First-principles data

tetragonal NbRhAu (I4mm) by DFT-HSE06 (remark: doubtful: it includes the strain energy of another functional's geometry) → heat of formation -0.41 eV per atom
rock-salt RbCl by HSE06+BSE → ground-state direct-exciton binding energy 1.100 eV, lowest dipole-allowed exciton energy 5.069 eV, n_BSE(589 nm) 1.698 [observed: refractive index 1.49 (rocksalt, single crystal)]
monoclinic Hf2ZrS6 (Cm), under uniaxial strain of -1% in the [100] direction by DFT-PBEsol → V/N 21.8 Å^3/atom
trigonal ZrPt2S5Se (P3m1) by vdW-DF3-opt2 → heat of formation -0.88 eV per atom